Calculated properties

crystal & case & method & remark & energy change on moving that oxygen atom into the electrode [eV] \\
\hline
zero-bias junction of FE Hf$_{0.5}$Zr$_{0.5}$O$_2$(001) (Pca2_1) with Zr-terminated ZrB$_2$(0001) on both sides & 8 cation planes thick, ordered alloy, AlB2-type ZrB2 strained to fit the film, abrupt single-domain model, polarization counted from cubic fluorite, polarized from bottom to top, with one O moved from the film's outermost layer into the electrode at the top interface, one per 79 Å², neutral cell & r2SCAN+rVV10 & this method missed its lab check; the moved atom left the layer that it was put in; the film became distorted at an interface & 0.15 \\
zero-bias junction of FE Hf$_{0.5}$Zr$_{0.5}$O$_2$(001) (Pca2_1) with Nb-terminated NbN(111) on both sides & 8 cation planes thick, ordered alloy, rock-salt NbN strained to fit the film, abrupt single-domain model, polarization counted from cubic fluorite, polarized from bottom to top, with one O moved from the film's outermost layer into the electrode at the top interface, one per 79 Å², neutral cell & r2SCAN+rVV10 & this method missed its lab check; an electrode reconstructed; includes a change in the film far from the defect & 2.46 \\
RhAl(110)/FE-HfO$_2$(001) (Pca2_1)/RhAl(110) junction at zero bias (short circuit) & 8 cation planes thick, CsCl-type RhAl strained to fit the film, abrupt single-domain model, polarization counted from cubic fluorite, polarized from bottom to top, with one O moved from the film's outermost layer into the electrode at the top interface, one per 79 Å², neutral cell & PBEsol on r2SCAN+rVV10 geometries & the same calculation in r2SCAN+rVV10 missed its lab check; an electrode reconstructed & 2.81 \\
RuAl(110)/FE-ZrO$_2$(001) (Pca2_1)/RuAl(110) junction at zero bias (short circuit) & 8 cation planes thick, CsCl-type RuAl strained to fit the film, abrupt single-domain model, polarization counted from cubic fluorite, polarized from bottom to top, with one O moved from the film's outermost layer into the electrode at the bottom interface, one per 80 Å², neutral cell & PBEsol with a finer k-mesh on r2SCAN+rVV10 geometries & the same calculation in r2SCAN+rVV10 missed its lab check & 2.29 \\
short-circuited Ru(0001)/ZrO$_2$(001)/Ru(0001) capacitor with a polar Pca2_1 film & 8 cation planes thick, hcp Ru strained to fit the film, abrupt single-domain model, polarization counted from cubic fluorite, polarized from bottom to top, with one O moved from the film's outermost layer into the electrode at the top interface, one per 80 Å², neutral cell & LDA on r2SCAN+rVV10 geometries & the same calculation in r2SCAN+rVV10 missed its lab check; the electrode is strained by up to 5.5%; includes a slide or shear of the stack & 3.94 \\
a shorted capacitor of polar (Pca21) ZrO2 (001) between Ir(110) electrodes & 8 cation planes thick, fcc Ir strained to fit the film, abrupt single-domain model, polarization counted from cubic fluorite, polarized from bottom to top, with one O moved from the film's outermost layer into the electrode at the top interface, one per 80 Å², neutral cell & PBEsol on r2SCAN+rVV10 geometries & the same calculation in r2SCAN+rVV10 missed its lab check; an electrode reconstructed; the defect may be spread over several sites; includes a change in the film far from the defect; includes a slide or shear of the stack & 4.61 \\
NiSi$_2$(110)/FE-HfO$_2$(001) (Pca2_1)/NiSi$_2$(110) junction at zero bias (short circuit) & 8 cation planes thick, fluorite-type NiSi2 strained to fit the film, abrupt single-domain model, polarization counted from cubic fluorite, polarized from bottom to top, with one O moved from the film's outermost layer into the electrode at the bottom interface, one per 79 Å², neutral cell & RPBE on r2SCAN+rVV10 geometries & the same calculation in r2SCAN+rVV10 missed its lab check & 2.30 \\